Calculated properties

According to DFT-r2SCAN, Sc4SiAsTe2 in P2/m, No. 10 has a Bader partial charge averaged over Sc sites of 1.61 e, a Bader partial charge averaged over Si sites of -1.99 e, a Bader partial charge averaged over As sites of -1.82 e and a Bader partial charge averaged over Te sites of -1.31 e.
At the DFT-r2SCAN level, Lu3HgN in Pm-3m, No. 221 shows a Bader partial charge averaged over Lu sites of 1.56 e, a Bader partial charge averaged over Hg sites of -2.63 e and a Bader partial charge averaged over N sites of -2.04 e.
At the DFT-r2SCAN level, Fe3PdPt6 in P21/m shows a Bader partial charge averaged over Fe sites of 0.87 e, a Bader partial charge averaged over Pd sites of 0.09 e and a Bader partial charge averaged over Pt sites of -0.45 e.
At the r²SCAN+rVV10 level, C6H6AgBF4N4 in Pc shows a Bader partial charge averaged over Ag sites of 0.63 e, a Bader partial charge averaged over B sites of 2.52 e, a Bader partial charge averaged over C sites of 0.33 e, a Bader partial charge averaged over N sites of -0.81 e, a Bader partial charge averaged over H sites of 0.26 e and a Bader partial charge averaged over F sites of -0.87 e.
At the DFT-r2SCAN level, Mg5Ga4Sn in P4/mmm, No. 123 shows a Bader partial charge averaged over Mg sites of 1.51 e, a Bader partial charge averaged over Ga sites of -1.58 e and a Bader partial charge averaged over Sn sites of -1.22 e.
At the DFT-r2SCAN level, NbNi15Cu4 in P4/mmm, No. 123 shows a Bader partial charge averaged over Nb sites of 1.28 e, a Bader partial charge averaged over Ni sites of -0.10 e and a Bader partial charge averaged over Cu sites of 0.04 e.
According to DFT-r2SCAN, Zr2BC in Cmcm, No. 63 has a Bader partial charge averaged over Zr sites of 1.75 e, a Bader partial charge averaged over B sites of -1.34 e and a Bader partial charge averaged over C sites of -2.15 e.
According to DFT-r2SCAN, CsBa2Al2F11 in I4/mmm, No. 139 has a Bader partial charge averaged over Cs sites of 0.95 e, a Bader partial charge averaged over Ba sites of 1.75 e, a Bader partial charge averaged over Al sites of 2.63 e and a Bader partial charge averaged over F sites of -0.88 e.
According to DFT-r2SCAN, Sr2Au3Ga5 in Ibam, No. 72 has a Bader partial charge averaged over Sr sites of 1.42 e, a Bader partial charge averaged over Au sites of -1.13 e and a Bader partial charge averaged over Ga sites of 0.11 e.
At the DFT-r2SCAN level, Ni4In in I4/m, No. 87 shows a Bader partial charge averaged over Ni sites of -0.12 e and a Bader partial charge averaged over In sites of 0.50 e.
According to r²SCAN+rVV10, AgSn2SbSe4 in P2/m has a Bader partial charge averaged over Ag sites of 0.38 e, a Bader partial charge averaged over Sn sites of 0.92 e, a Bader partial charge averaged over Sb sites of 0.90 e and a Bader partial charge averaged over Se sites of -0.78 e.
At the DFT-r2SCAN level, PtAgAu2 in Cm, No. 8 shows a Bader partial charge averaged over Pt sites of -0.18 e, a Bader partial charge averaged over Ag sites of 0.29 e and a Bader partial charge averaged over Au sites of -0.05 e.
At the DFT-r2SCAN level, Ca2Mn2C3 in C2/m, No. 12 shows a Bader partial charge averaged over Ca sites of 1.39 e, a Bader partial charge averaged over Mn sites of 0.85 e and a Bader partial charge averaged over C sites of -1.49 e.
According to DFT-r2SCAN, SrLa4ON4 in I4/m, No. 87 has a Bader partial charge averaged over Sr sites of 1.47 e, a Bader partial charge averaged over La sites of 1.83 e, a Bader partial charge averaged over O sites of -1.47 e and a Bader partial charge averaged over N sites of -1.83 e.
According to DFT-r2SCAN, WFe4Zn in F-43m, No. 216 has a Bader partial charge averaged over W sites of 0.28 e, a Bader partial charge averaged over Fe sites of -0.11 e and a Bader partial charge averaged over Zn sites of 0.18 e.
According to DFT-r2SCAN, SrCa2MoO6 in P2_1/c, No. 14 has a Bader partial charge averaged over Sr sites of 1.60 e, a Bader partial charge averaged over Ca sites of 1.60 e, a Bader partial charge averaged over Mo sites of 2.90 e and a Bader partial charge averaged over O sites of -1.28 e.
At the DFT-r2SCAN level, Ca8Mg2Ni in C2/m, No. 12 shows a Bader partial charge averaged over Ca sites of 1.08 e, a Bader partial charge averaged over Mg sites of -2.59 e and a Bader partial charge averaged over Ni sites of -3.47 e.
According to r²SCAN+U+rVV10, MgMn5FeO12 in P1, No. 1 has a Bader partial charge averaged over Mg sites of 1.77 e, a Bader partial charge averaged over Mn sites of 1.94 e, a Bader partial charge averaged over Fe sites of 1.91 e and a Bader partial charge averaged over O sites of -1.12 e.
At the DFT-r2SCAN level, Ti4FeRu in Amm2 shows a Bader partial charge averaged over Ti sites of 0.87 e, a Bader partial charge averaged over Fe sites of -1.49 e and a Bader partial charge averaged over Ru sites of -1.98 e.
At the r²SCAN+rVV10 level, SbAsSe3 in Pnma shows a Bader partial charge averaged over Sb sites of 0.98 e, a Bader partial charge averaged over As sites of 0.64 e and a Bader partial charge averaged over Se sites of -0.54 e.
At the DFT-r2SCAN level, Y2RuRhAl in Imm2, No. 44 shows a Bader partial charge averaged over Y sites of 1.61 e, a Bader partial charge averaged over Ru sites of -2.32 e, a Bader partial charge averaged over Rh sites of -2.17 e and a Bader partial charge averaged over Al sites of 1.28 e.
According to DFT-r2SCAN, SrY3Rh8 in R3m, No. 160 has a Bader partial charge averaged over Sr sites of 1.23 e, a Bader partial charge averaged over Y sites of 1.68 e and a Bader partial charge averaged over Rh sites of -0.78 e.
According to DFT-r2SCAN, Y6IrSe5 in C2/m, No. 12 has a Bader partial charge averaged over Y sites of 1.75 e, a Bader partial charge averaged over Ir sites of -2.95 e and a Bader partial charge averaged over Se sites of -1.51 e.
At the DFT-r2SCAN level, PuMgRuRh in F-43m shows a Bader partial charge averaged over Pu sites of 1.01 e, a Bader partial charge averaged over Mg sites of 1.56 e, a Bader partial charge averaged over Ru sites of -1.25 e and a Bader partial charge averaged over Rh sites of -1.33 e.